r2SCAN predicts that a lithium interstitial defect in Mo2N (space group I4_1/amd) (remark: not checked against measurements; the host's order may not be its lowest; the perfect host can distort, which makes this less sure; the ideal crystal is unstable in this method) has a solution energy (against bulk Li) of 3.13 eV.